formula & case & functional & remark & In 1s binding energy shift without final-state effects, relative to the In average in the defect-free film [eV] & change in the atom's initial-state In 1s binding energy on introducing the defect [eV] \\
\hline
amorphous In-Ga-O with In:Ga = 2:1 & In atom (bonded to 5 O; 2.90 Å from the defect) at an O vacancy (charge +2; the missing O was bonded to 1 In and 2 Ga; nearest metals Ga at 2.6 Å, In at 2.7 Å, In at 2.9 Å, Ga at 2.9 Å and Ga at 3.5 Å) & DFT (r2SCAN) & not checked against measurements; a learned potential made the glass; includes a lasting rearrangement of the glass; without the cell's charged background, about 0.2 eV higher per unit of positive charge; with the core hole its sign may differ & 0.28 & -0.16 \\
amorphous In-Zn-O with In:Zn = 5:1 & In atom (bonded to 5 O; 3.22 Å from the defect) at interstitial H (charge -1; as H on metal; nearest metals In at 1.9 Å, In at 2.0 Å, Zn at 2.7 Å, In at 3.2 Å and In at 3.4 Å) & DFT (r2SCAN) & not checked against measurements; a learned potential made the glass; usually not the lowest form at this charge; without the cell's charged background, about 0.2 eV higher per unit of positive charge; with the core hole its sign may differ & -0.14 & -0.03 \\
amorphous In-Ga-Zn oxide (In:Ga:Zn = 2:1:3) & In atom (bonded to 6 O; 3.81 Å from the defect) at interstitial H (charge -1; as H on metal; nearest metals In at 1.8 Å, Zn at 2.4 Å, Zn at 2.5 Å, In at 2.8 Å and Zn at 3.0 Å) & DFT (r2SCAN) & not checked against measurements; a learned potential made the glass; usually not the lowest form at this charge; without the cell's charged background, about 0.2 eV higher per unit of positive charge; with the core hole its sign may differ & -0.03 & 0.11 \\
amorphous In-Zn oxide (In:Zn = 1:2) & In atom (bonded to 5 O; 2.68 Å from the defect) (the lower in shift of 2 such) at interstitial H (charge -1; as a hydroxyl; nearest metals Zn at 2.5 Å, Zn at 2.6 Å, Zn at 2.6 Å, In at 2.7 Å and In at 2.7 Å) & DFT (r2SCAN) & not checked against measurements; a learned potential made the glass; it may ionize in a larger cell; metals trap two of the electrons, and in HSE06 such forms are almost never as stable as charge +1; includes a lasting rearrangement of the glass; without the cell's charged background, about 0.2 eV higher per unit of positive charge; with the core hole its sign may differ & 0.15 & 0.08 \\